{"formula": "hexagonal La2O3", "sg": "No. 164", "xc": "BLYP", "calculated least direct gap [eV]": 4.04, "lab value": "La2O3 (C-form, Ia-3): optical gap = 5.6 eV (film, onset of strong absorption, UV absorption edge)"}
{"formula": "elpasolite Cs2AgBiCl6", "case": "structure relaxed with r2SCAN+rVV10", "xc": "LAK", "calculated least direct gap [eV]": 3.48}